Simulation summary

Sc$_5$Hf$_3$C$_8$ (scandium hafnium carbide) (R$\bar{3}$m, No. 166) was studied in DFT-PBEsol, where its energy of formation equals -0.5 eV/atom.
Within AM05, Sr$_2$TiBiS$_6$ (strontium titanium bismuth sulfide) (R$\bar{3}$, No. 148) (remark: doubtful: it includes the strain energy of another functional's geometry) is found to have an energy of formation of -1.3 eV/atom.